* Rh5Ni2 [I4/mmm], neutral Rh vacancy (site 3 of 3), 35-atom cell: r2SCAN (remark: doubtful) net spin magnetic moment per cell 14.05 μB
* Sr2CoNbO6 [Fm-3m], Hf substituting for Nb, 1 in 4: WC (remark: doubtful: the result may owe much to the strain of another method's geometry) net spin magnetic moment per cell 0.332 μB, largest on-site spin moment 0.104 μB
* La₂WO₆ [P2₁/c], neutral O vacancy defect (Vac_O) (site 1 of 3), 36-atom supercell: r2SCAN net spin magnetic moment per cell 2 μB, largest on-site spin moment 0.489 μB
* β-lead(IV) oxide, Mg substituting for Pb (Mg_Pb), substituted fraction x = 1/8: r2SCAN net spin magnetic moment per cell 2.001 μB, largest on-site spin moment 0.289 μB